| Compound | Space group | Functional | Volume [Å³ per atom] |
|---|---|---|---|
| indium antimony telluride | Immm, orthorhombic | PBEsol | 28 |